{"formula": "clean W(110)", "case": "C atom (in CO; bonded to O, and to 3 W of the surface) of the adsorbed product of the step Ni(CO)4 → Ni(CO)3* + CO*, coverage 0.88 per nm²", "xc": "r²SCAN+rVV10", "remark": "the product may have lower forms", "bond length C-O [Å]": 1.25, "shortest bond length C-W (to the surface) [Å]": 1.99, "longest bond length C-W (to the surface) [Å]": 2.56, "height above the adsorbate-free surface's top heavy atom [Å]": 1.5}
{"formula": "clean Ir(111)", "case": "C atom (in C10H9Co2O4; bonded to O and Co, and to Ir of the surface; one of 2 alike) of reacted dicobalt hexacarbonyl tert-butylacetylene (split into C10H9Co2O4 (on Ir), 2 × CO (on Ir) and H (on Ir)), coverage 0.63 per nm²", "xc": "r²SCAN+rVV10", "remark": "other products may be lower", "bond length C-O [Å]": 1.17, "bond length C-Co [Å]": 1.91, "bond length C-Ir (to the surface) [Å]": 1.99, "height above the adsorbate-free surface's top heavy atom [Å]": 2.2}